formula & case & theory & remark & MTCS at 100 eV [Å²] & MTCS at 300 eV [Å²] \\
\hline
free pair of neutral platinum and mercury atoms & classical trajectories on the repulsive branch of the lowest potential curve found, at the stated c.m. energy & scalar-relativistic CCSD(T) & not checked against measurements & 5.99 & 3.98 \\